Calculated properties

LaCoPoO6 (P312) (+3% biaxial strain in the (0001) plane) was studied in PBEsol, where its strain energy per atom equals 17.62 meV atom⁻¹ and its avg. in-plane stress (+ = tension) equals 6.867 GPa.
Cs2PbCl2At2 (No. 139) (uniaxial ε_[110] = +2%, ε⊥ = 0) was studied in PET-MAD-S 1.6 (machine-learned potential), where its strain energy per atom equals 1.591 meV atom⁻¹ and its σ (uniaxial, tension positive) equals 0.548 GPa.
Within PET-MAD-S 1.6 (machine-learned potential), Ba3MoO6 (No. 12) ((010)-plane biaxial strain: +1%) is found to have a strain energy per atom of 1.692 meV atom⁻¹ and an avg. in-plane stress (+ = tension) of 1.568 GPa.
CdZn3Se4 (No. 115) ((110)-plane biaxial strain: -0.75%) was studied in Stillinger-Weber (force field), where its strain energy per atom equals 0.761 meV atom⁻¹ and its avg. in-plane stress (+ = tension) equals -0.680 GPa.
Within r2SCAN, wurtzite aluminum nitride ((10-10)-plane biaxial strain: -1.2%) is found to have a strain energy per atom of 4.288 meV atom⁻¹ and an avg. in-plane stress (+ = tension) of -5.298 GPa.
Ta3NbCo4Ge4 (P-43m) (+1% uniaxial strain along [110], other dimensions held) was studied in r2SCAN+rVV10, where its strain energy per atom equals 1.674 meV atom⁻¹ and its σ (uniaxial, tension positive) equals 3.533 GPa.
β-cristobalite silicon dioxide (No. 122) (under +3% shear between [110] and [001]) was studied in non-SCC DFTB (tight binding), where its strain energy per atom equals 1.009 meV atom⁻¹ and its shear stress τ equals 0.779 GPa.
3R-WS2 (R3m) (+2.4% uniaxial strain along [1-100], other dimensions held) was studied in rev-vdW-DF2, where its strain energy per atom equals 7.211 meV atom⁻¹ and its σ (uniaxial, tension positive) equals 5.416 GPa.
Within SOGGA11, Cd3HgSTe3 (No. 156) (uniaxial ε_[11-20] = -1.5%, ε⊥ = 0) is found to have a strain energy per atom of 1.875 meV atom⁻¹ and a σ (uniaxial, tension positive) of -0.763 GPa.
Be2Zn2TeSe3 (Pm) (+2% biaxial strain in the (100) plane) was studied in r2SCAN, where its strain energy per atom equals 7.512 meV atom⁻¹ and its avg. in-plane stress (+ = tension) equals 2.738 GPa.
Within r2SCAN+rVV10, In4AlP4Sb (No. 44) (+0.75% strain applied along the [010] axis) is found to have a strain energy per atom of 0.412 meV atom⁻¹ and a σ (uniaxial, tension positive) of 0.674 GPa.
Rb2PdH6 (No. 225) (uniaxial ε_[110] = +1.6%, ε⊥ = 0) was studied in r2SCAN, where its strain energy per atom equals 0.339 meV atom⁻¹ and its σ (uniaxial, tension positive) equals 0.390 GPa.
Ba2IrO4 (No. 139) (-0.5% strain applied along the [110] axis) was studied in MACE-MPA-0 (machine-learned potential), where its strain energy per atom equals 0.159 meV atom⁻¹ and its σ (uniaxial, tension positive) equals -0.644 GPa.
Within HSE06, L12 Pd3Sn (No. 221) ((111)-plane biaxial strain: +0.75%) is found to have a strain energy per atom of 2.069 meV atom⁻¹ and an avg. in-plane stress (+ = tension) of 2.158 GPa.
Within PET-OMat-S (machine-learned potential), germanium carbide (No. 166) ((10-10)-plane biaxial strain: +1.5%) is found to have a strain energy per atom of 6.540 meV atom⁻¹ and an avg. in-plane stress (+ = tension) of 5.348 GPa.
Within vdW-DF-C09, SbS (P-3m1) (+2.25% shear strain between [11-20] and [0001]) is found to have a strain energy per atom of 1.440 meV atom⁻¹ and a shear stress τ of 0.840 GPa.
InAlPAs (No. 160) ((0001)-plane biaxial strain: +1%) was studied in PET-MAD-S 1.6 (machine-learned potential), where its strain energy per atom equals 2.169 meV atom⁻¹ and its avg. in-plane stress (+ = tension) equals 1.399 GPa.
Within r2SCAN, CsKNa2Te2 (P4mm) (-1.2% biaxial strain in the (110) plane) is found to have a strain energy per atom of 1.183 meV atom⁻¹ and an avg. in-plane stress (+ = tension) of -0.423 GPa.
B2NP (No. 160) (+1.5% equibiaxial strain in (0001), other strain components zero) was studied in SevenNet-l3i5 (machine-learned potential), where its strain energy per atom equals 6.291 meV atom⁻¹ and its avg. in-plane stress (+ = tension) equals 7.898 GPa.
Rb3K3TeS2Se3 (R3) (+1.5% uniaxial strain along [1-100], other dimensions held) was studied in r2SCAN, where its strain energy per atom equals 0.741 meV atom⁻¹ and its σ (uniaxial, tension positive) equals 0.430 GPa.
cobalt distannide (No. 140) (-1.2% strain applied along the [100] axis) was studied in PET-OMat-S (machine-learned potential), where its strain energy per atom equals 1.337 meV atom⁻¹ and its σ (uniaxial, tension positive) equals -1.971 GPa.
Within r2SCAN, strontium aluminate (No. 5) ((010)-plane biaxial strain: +1.5%) is found to have a strain energy per atom of 2.812 meV atom⁻¹ and an avg. in-plane stress (+ = tension) of 2.153 GPa.
Within r2SCAN+D4, LaLuCu2O2Se2 (No. 99) ((100)-plane biaxial strain: -1%) is found to have a strain energy per atom of 1.861 meV atom⁻¹ and an avg. in-plane stress (+ = tension) of -1.804 GPa.
Within r2SCAN+D4, zinc-blende boron phosphide (No. 216) (under +4.5% shear between [110] and [001]) is found to have a strain energy per atom of 14.77 meV atom⁻¹ and a shear stress τ of 9.128 GPa.